With r²SCAN, we obtain for Ca2CuAu4Ge3 (No. 115) a L* of 79, a CIE a* of 0.00, a b* of 0.00 and a C*ab of 1.
Calculations on BaScSi (No. 129) with r²SCAN yield a saturation magnetic polarisation Js of 0.10 T and a spin polarization at the Fermi level of 13 %.
Calculations on La3Ru2Ga7 (No. 65) with r²SCAN yield a mean imaginary part of the interband dielectric function from 800 to 2500 nm of 26.
With r²SCAN, we obtain for CaMg2Ag (No. 129) an imaginary dielectric function ε2 (interband only) at 3 eV of 2.4 and an imaginary dielectric function ε2 (interband only) at 5 eV of 2.3.
Calculations on ScPtGa5 (No. 123) with r²SCAN yield a maximum ρλ over the transport axes of 25.4 ×10⁻¹⁶ Ω m².
With r2SCAN+U, we obtain for Rb3Cu2HgF9 (No. 5) a computed minimum vertical gap between the valence and conduction bands of 2.41 eV and a computed band-gap energy (incl. SOC) of 2.36 eV.
Calculations on Pd9BiSb2 (P4/mmm) with r²SCAN yield a 4d orbital population per Pd atom (occupied states) of 9.4, an occupied Pd 4d band centre relative to EF of -3.05 eV, a 6s orbital population per Bi atom (occupied states) of 1.7, an occupied Bi 6s band centre relative to EF of -11.50 eV, a 6p orbital population per Bi atom (occupied states) of 3.0 and an occupied Bi 6p band centre relative to EF of -4.64 eV.
With r2SCAN+rVV10, we obtain for ScInSnI6 (No. 149) a zz component of the Sc electric-field-gradient tensor in its principal axis system of -0.21 ×10²¹ V/m², an electric field gradient asymmetry η at the scandium nucleus of 0.00, an absolute value of eQV_zz/h at the scandium nucleus of 1.10 MHz, a maximum scandium nuclear quadrupole resonance (NQR) frequency of 0.235 MHz, a zz component of the In electric-field-gradient tensor in its principal axis system of -0.093 ×10²¹ V/m² and an electric field gradient asymmetry η at the indium nucleus of 0.00.
Calculations on Nb2Cr4Al3C3 (C2/c) with r²SCAN yield a minimum Cr–C interatomic distance of 1.95 Å, a minimum Nb–C interatomic distance of 2.21 Å and an Al–Al nearest-neighbor distance of 2.57 Å.
Calculations on Cu2Mo3Se4 (P-1) with r²SCAN yield a Bader partial charge averaged over Cu sites of 0.22 e, a Bader partial charge averaged over Mo sites of 0.79 e and a Bader partial charge averaged over Se sites of -0.70 e.
With r²SCAN, we obtain for MgIrGe2 (No. 63) an elastic constant C44 of 58.0 GPa, an elastic constant C55 of 92.2 GPa and an elastic constant C66 of 47.8 GPa.
Calculations on K3YPu2O9 (C2) with r2SCAN+U yield a 5f orbital population per Pu atom (occupied states) of 4.7, a plutonium 5f band centre (filled states only, valence band top at zero) of -2.09 eV, a 2p orbital population per O atom (occupied states) of 4.6 and an oxygen 2p band centre (filled states only, valence band top at zero) of -2.36 eV.